DFT results

With r2SCAN, we obtain for NbCoCu [Imma, #74] a magnetic moment of 0.56 μB per atom.
Calculations on Li3Fe2CoO6 [C2/m, #12] with r2SCAN yield a magnetic moment of 0.00 μB per atom.
Calculations on ZrTi2TaVN5 [Imm2, #44] (uniaxially strained by -4.5% along [001]) with LDA yield a magnetic moment of 0.00 μB per atom.
Calculations on TiReS4 [P-6m2] with PBE+D3(BJ) yield a magnetic moment of 0.08 μB per atom.